{"formula": "reaction of BCl3 with Si2Cl6 to form BCl2SiCl3 and SiCl4 in the gas phase", "xc": "CCSD(T)//ωB97X-D3(BJ)", "remark": "not checked against measurements", "enthalpy change from reactants to products at 298 K [kJ mol⁻¹]": -4.8}
{"formula": "gas-phase reaction Al(CH3O)I2 → Al(CH3O)I + I", "xc": "ωB97M-V//PBE0-D3(BJ)", "remark": "not checked against measurements", "molar enthalpy of reaction at 298 K [kJ mol⁻¹]": 329.2}